With Stillinger-Weber (force field), we obtain for Cd2Hg2S5Zn (space group R3m) a polycrystalline shear modulus in the Voigt-Reuss-Hill approximation of 33.04 GPa, a Young's modulus (Voigt–Reuss–Hill average) of 85.97 GPa, a C11 of 120.7 GPa, a C12 of 48.74 GPa, a C13 of 46.40 GPa and a C33 of 124.2 GPa. Calculations on Al2Se3 (aluminium selenide) (space group Imm2) with PBEsol yield a calculated smallest valence-to-conduction band gap at the same k-point of 1.389 eV. In experiments on Al2Se3 (wurtzite, P63mc), the band gap is 3.1 eV (298 K). With PBEsol, we obtain for Cl4CsRb2Tl (space group I4/mmm) an orientationally averaged effective hole mass (harmonic average) of 0.672 m_e, a polycrystalline shear modulus in the Voigt-Reuss-Hill approximation of 7.74 GPa, a Young's modulus (Voigt–Reuss–Hill average) of 20.23 GPa, a C11 of 39.64 GPa, a C12 of 5.85 GPa and a C13 of 6.28 GPa. Calculations on Pt6SbZn (space group Fm-3m) with PET-OMat-S (machine-learned potential) yield a polycrystalline P-wave velocity of 3.784 km/s, a transverse wave speed c_T in a polycrystalline solid of 1.576 km/s and a Θ_D (elastic) of 210.6 K.